Simulation summary

gaseous BF2Cl⁺, doublet, cation of: chlorodifluoroborane by ωB97X-D3(BJ) -> distance from central B to ligand F 1.275 angstrom, d(B–Cl) 1.923 angstrom, Cl–B–F valence angle 112 degrees, angle F-B-F 136 degrees
gaseous BF(NH2)⁺, singlet, cation of: amidofluoroboron by ωB97X-D3(BJ) -> d(B–F) 1.243 angstrom, d(B–N) 1.325 angstrom, F–B–N valence angle 180 degrees
gaseous BF2(NH2)⁺, doublet, cation of: aminodifluoroborane by ωB97X-D3(BJ) -> distance from central B to ligand F 1.287 angstrom, d(B–N) 1.554 angstrom, angle F-B-F 129 degrees, F–B–N valence angle 115 degrees
the second transition state in the aqueous cleavage of the B-F bond of [B(OH)2F-F]⁻ by acid hydrolysis with H3O⁺, 3 further explicit waters, etchant at 1 mol/L, dissociative path; at this point: B-O forms by B3LYP-D4/C-PCM -> d(B–F) for the bond to the leaving group 4.840 angstrom, magnitude of the unstable-mode frequency 162 cm⁻¹, bond-forming B–O distance 2.094 angstrom, angle θ between the incipient bond and the bond to the leaving group (LG) 61 degrees
transition state for the gas-phase ligand-exchange reaction IrF6 + BCl3 → IrClF5 + BCl2F, quartet path, step 1 of 2 by ωB97X-D3(BJ) -> boron–fluorine distance for the bond that the reaction forms 1.41 angstrom, B-F MBO (bond formed on reaction) 0.86
pre-reactive complex for gas-phase ligand exchange between PtF6 and BH3 to form PtHF5 and BH2F, spin triplet by ωB97X-D3(BJ) -> boron–fluorine distance for the bond that the reaction forms 1.41 angstrom, B-F MBO (bond formed on reaction) 0.81
the transition state of the gas-phase ligand exchange WOF4 + BH3 → WH(O)F3 + BH2F, singlet path, step 2 of 2 by ωB97X-D3(BJ) -> boron–fluorine distance for the bond that the reaction forms 1.35 angstrom, B-F MBO (bond formed on reaction) 1.02
an intermediate of the gas-phase ligand exchange ZrF4 + BH3 → ZrHF3 + BH2F, singlet, with both the old and the new bonds by ωB97X-D3(BJ) -> boron–fluorine distance for the bond that the reaction forms 1.53 angstrom, B-F MBO (bond formed on reaction) 0.70
first transition state in the aqueous cleavage of the B-F bond of [B(OH)3-F]⁻ by water (helped by HF), 3 further explicit waters, etchant at 1 mol/L, dissociative path; at this point: B-F breaks and H transfer by B3LYP-D4/C-PCM -> d(B–F) for the bond to the leaving group 1.977 angstrom, magnitude of the unstable-mode frequency 248 cm⁻¹
the gas-phase ligand exchange RuOF4 + BH3 → RuH(O)F3 + BH2F by ωB97X-D3(BJ) -> length of the newly formed B–F bond in the second product 1.32 angstrom, Mayer bond order of the new B-F bond in the second product 1.21, Hirshfeld atomic charge of B in the second reaction product 0.26 e
pre-reactive complex for gas-phase ligand exchange between RuF5 and BH3 to form RuHF4 and BH2F, spin-3/2 state by ωB97X-D3(BJ) -> boron–fluorine distance for the bond that the reaction forms 1.40 angstrom, B-F MBO (bond formed on reaction) 0.83
gaseous BF(OH2)⁻, doublet, in loosely held pieces, anion of: aquafluoroboron by ωB97X-D3(BJ) -> d(B–F) 1.391 angstrom, d(B–O) 1.261 angstrom
the second transition state in the aqueous cleavage of the B-F bond of [B(OH)2F-F]⁻ by water (helped by HF), 3 further explicit waters, etchant at 1 mol/L, dissociative path; at this point: B-O forms and H transfer by B3LYP-D4/C-PCM -> d(B–F) for the bond to the leaving group 3.481 angstrom, magnitude of the unstable-mode frequency 194 cm⁻¹, bond-forming B–O distance 2.050 angstrom, angle θ between the incipient bond and the bond to the leaving group (LG) 88 degrees
first transition state in the aqueous cleavage of the B-F bond of [B(OH)3-F]⁻ by acid hydrolysis with H3O⁺, 3 further explicit waters, etchant at 1 mol/L, dissociative path; at this point: B-F breaks and H transfer by B3LYP-D4/C-PCM -> d(B–F) for the bond to the leaving group 1.902 angstrom, magnitude of the unstable-mode frequency 319 cm⁻¹
gaseous BF3(py)⁻, doublet, anion of: trifluoro(pyridine)boron by ωB97X-D3(BJ) -> distance from central B to ligand F 1.410 angstrom, d(B–N) 1.556 angstrom, smallest ∠(F–B–F) 109 degrees, maximum F–B–F valence angle 111 degrees, smallest ∠(F–B–N) 109 degrees, θ_max(F–B–N) 110 degrees
transition state in the aqueous cleavage of the B-F bond of [BF3-F]⁻ by OH⁻, 3 further explicit waters, etchant at 1 mol/L, direct path with no adduct; at this point: B-O forms, B-F breaks and H transfer by B3LYP-D4/C-PCM (remark: continuum solvation is poor at so high a charge) -> d(B–F) for the bond to the leaving group 2.322 angstrom, magnitude of the unstable-mode frequency 368 cm⁻¹, bond-forming B–O distance 2.222 angstrom, angle θ between the incipient bond and the bond to the leaving group (LG) 176 degrees